formula, space group, system, method, remark, maximum zone-center phonon frequency (no LO-TO splitting) [1/cm]
AgBaCaIrN, Imma, +0.5% equibiaxial strain in (001), DFT-PBEsol, without LO-TO splitting, 855
HfLu₃Pd₄, Cm, uniaxial strain ε = +1.6% along [001], DFT-HSE06, without LO-TO splitting, 155
InGa6P7, R3m, +1% biaxial strain in the (0001) plane, DFT-r2SCAN, without LO-TO splitting, 388
GaNbO₄, F-43m, -, MACE-MPA-0 (machine-learned potential), without LO-TO splitting, 918
Cd₃MgS₂Se₂, R3m, -, DFT-HSE06, without LO-TO splitting, 360
gamma-CsI₃Pb, -, +1% equibiaxial strain in (001), DFT-r2SCAN, without LO-TO splitting, 115
Cl₆CsInK₂, R3, +2% equibiaxial strain in (0001), DFT-PBEsol, without LO-TO splitting, 258
NaLiV2S4, P-3m1, -, DFT-HSE06, without LO-TO splitting, 478